[binary-encounter-Bethe (BEB) theory on G0W0 levels//ωB97X-D3(BJ)] gaseous InEt2Cl, name: chlorodiethylindium (remark: not checked against measurements): E(σ_max) for electron-impact ionization = 71 eV
[binary-encounter-Bethe (BEB) theory on G0W0 levels//ωB97X-D3(BJ)] gaseous Si(OH)2(OMe), name: dihydroxo(methoxo)silicon (remark: not checked against measurements): E(σ_max) for electron-impact ionization = 84 eV
[binary-encounter-Bethe (BEB) theory on G0W0 levels//ωB97X-D3(BJ)] gaseous SiMe2(iPr), name: isopropyldimethylsilicon (remark: not checked against measurements): E(σ_max) for electron-impact ionization = 68 eV
[binary-encounter-Bethe (BEB) theory on G0W0 levels//ωB97X-D3(BJ)] gaseous TeCl(OMe), name: chloro(methoxo)tellurium (remark: not checked against measurements): E(σ_max) for electron-impact ionization = 68 eV
[binary-encounter-Bethe (BEB) theory on G0W0 levels//ωB97X-D3(BJ)] gaseous MgCp(NCO), name: (cyclopentadienyl)(isocyanato)magnesium (remark: not checked against measurements): E(σ_max) for electron-impact ionization = 76 eV
[binary-encounter-Bethe (BEB) theory on G0W0 levels//ωB97X-D3(BJ)] gaseous SiMe3(NC4H8), name: trimethyl(pyrrolidino)silane (remark: not checked against measurements): E(σ_max) for electron-impact ionization = 71 eV
[binary-encounter-Bethe (BEB) theory on G0W0 levels//ωB97X-D3(BJ)] gaseous MgF(NH2), name: amidofluoromagnesium (remark: not checked against measurements): E(σ_max) for electron-impact ionization = 80 eV
[binary-encounter-Bethe (BEB) theory on G0W0 levels//ωB97X-D3(BJ)] gaseous BH, name: boron monohydride (remark: not checked against measurements): E(σ_max) for electron-impact ionization = 58 eV